[ωB97M-V//r2SCAN+rVV10] amorphous Si₃N₄ surface with 4.3 NH₂ nm⁻² and 4.3 NH nm⁻², reaction N-H* + Ir(acac)3 → N-Ir(acac)2* + Hacac (Ir(acac)3 = tris(acetylacetonato)iridium), 2.33 nm² cell (remark: r2SCAN+rVV10 missed its lab check on barriers; its edge-sharing tetrahedra may be unusually reactive; one patch of a glass that a learned potential made; the slab has a lower form): activation barrier (from the adsorbed state) = 1.75 eV, transition-state energy (relative to the separated reactants) = 0.57 eV
[rev-vdW-DF2//r2SCAN+rVV10] clean NiAl(110), reaction Hf(NMe2)4 → Hf(NMe2)3* + NMe2* (Hf(NMe2)4 = tetrakis(dimethylamido)hafnium) at a full inhibitor layer of butanethiol (bound by BuSH → C4H9S* + ½ H2; 6.5 per nm²), 0.92 nm² cell (remark: not checked against measurements; a surface atom is drawn up, over an unknown barrier; an inhibitor lifts off the surface, over an unknown barrier; an unconfirmed saddle; crowded by its periodic images; includes a rearrangement of the surface): activation barrier (from the adsorbed state) = 1.99 eV
[HSE06-D3(BJ)//r2SCAN+rVV10] amorphous HfO₂ with 6.7 OH/nm², reaction O-H* + Mo(cht)(CO)3 → O-Mo(CO)3(cht·H)* (Mo(cht)(CO)3 = tricarbonyl(cycloheptatriene)molybdenum), 1.19 nm² cell (remark: r2SCAN+rVV10 missed its lab check on barriers; a higher saddle may lie on the way; a lower path may exist; one patch of a glass that a learned potential made): activation barrier (from the adsorbed state) = 1.88 eV, transition-state energy (relative to the separated reactants) = 0.48 eV
[r2SCAN+rVV10] a-SiO₂ with a Si-CH₃ coverage of 4.1 nm⁻², reaction RuCp2 → Ru(C5H5)* + C5H5* (opening one of the surface's Si-O bonds; RuCp2 = bis(cyclopentadienyl)ruthenium), 1.45 nm² cell (remark: this method missed its lab check on barriers; may include the release of crowding strain; one patch of a glass that a learned potential made; the saddle may be that of another motion; the slab may have a lower form): activation barrier (from the adsorbed state) = 4.65 eV, transition-state energy (relative to the separated reactants) = 4.10 eV
[rev-vdW-DF2//r2SCAN+rVV10] w-CoO(0001) with a bridging OH density of 5.7 × 10¹⁴ cm⁻² (Co native oxide model), reaction Mo(cht)(CO)3 → C10H7MoO3* + H* (by C-H scission, and then H2O leaves to the gas, taking the surface's OH with it; Mo(cht)(CO)3 = tricarbonyl(cycloheptatriene)molybdenum), 1.40 nm² cell (remark: r2SCAN+rVV10 missed its lab check on barriers; a lower path may exist; includes a rearrangement of the surface; the adsorbed molecule has a nearly broken bond; this method nearly closes the oxide's gap): activation barrier (from the adsorbed state) = 1.40 eV
[r2SCAN+rVV10] TiN(111) + 1 ML O (next-layer N sites) + 1/3 ML H (on O), reaction Ru(C6H6)(chd) → C12H13Ru* + H* (by C-H scission; Ru(C6H6)(chd) = (benzene)(1,3-cyclohexadiene)ruthenium), 0.93 nm² cell (remark: this method missed its lab check on barriers; a higher saddle may lie on the way; a structure isn't fully relaxed; other bonds change too): activation barrier (from the adsorbed state) = 3.09 eV, transition-state energy (relative to the separated reactants) = 2.13 eV
[optB88-vdW//r2SCAN+rVV10] hydrogen-terminated 4H-SiC(0001) surface with one H bonded to each topmost Si, reaction Mo(PhEt)2 → Mo(PhEt)* + PhEt (Mo(PhEt)2 = bis(ethylbenzene)molybdenum), 0.98 nm² cell (remark: r2SCAN+rVV10 missed its lab check on barriers; a lower path may exist; crowded by its periodic images; on the hexagonally stacked one of this polytype's two terraces): activation barrier (from the adsorbed state) = 2.15 eV
[rev-vdW-DF2//r2SCAN+rVV10] amorphous WO3 with 4.1 OH per nm² (a model of tungsten's native oxide), reaction C5H13O3Si* + H2O → C5H14O3Si + OH* at a full inhibitor layer of trimethoxy(propyl)silane (bound by Si(nPr)(OMe)3 + H* → SiC5H13O2* + CH4O; 2.0 per nm²), 1.46 nm² cell (remark: r2SCAN+rVV10 missed its lab check on layers' densities and losses; a higher saddle may lie on the way; one patch of a glass that a learned potential made): activation barrier (from the adsorbed state) = 1.37 eV, transition-state energy (relative to the separated reactants) = 1.08 eV
[RPBE//r2SCAN+rVV10] bare W(110), reaction C5H14NSi* → CH2* + C4H12NSi* at a full inhibitor layer of (dimethylamino)trimethylsilane (bound by SiMe3(NMe2) → SiC5H14N* + ½ H2; 2.0 per nm²), 1.48 nm² cell (remark: r2SCAN+rVV10 missed its lab check on layers' densities and losses): activation barrier = 0.28 eV
[rev-vdW-DF2//r2SCAN+rVV10] clean Cu(111), reaction [C4H2S]H* + RuO4 → [C4H2S]ORuO2(OH)* at a full inhibitor layer of thiophene (bound by thiophene → C4H3S* + ½ H2; 4.7 per nm²), 1.48 nm² cell (remark: not checked against measurements; the adsorbed precursor is ionized, so this holds only at about one per cell): activation barrier (from the adsorbed state) = 0.66 eV
[rev-vdW-DF2//r2SCAN+rVV10] clean Ru(101̄0), reaction RuO4 → RuO3* + O*, 0.92 nm² cell (remark: r2SCAN+rVV10 missed its lab check on barriers; a bond of the adsorbed molecule is much longer than in the gas; a higher saddle may lie on the way; its electronic state is in doubt; other bonds change too; r2SCAN+rVV10's magnetism here may be an artefact): activation barrier (from the adsorbed state) = 0.55 eV
[RPBE//r2SCAN+rVV10] disordered RuO₂ on Ru(0001) with an OH density of 3.8 nm⁻² (ruthenium native-oxide model), reaction O-H* + Ta(NMe2)5 → O-Ta(NMe2)4* + HNMe2 (Ta(NMe2)5 = pentakis(dimethylamido)tantalum), 1.57 nm² cell (remark: r2SCAN+rVV10 missed its lab check on barriers; a structure isn't fully relaxed; its electronic state is in doubt; one patch of a glass that a learned potential made): activation barrier (from the adsorbed state) = 0.05 eV, transition-state energy (relative to the separated reactants) = 0.66 eV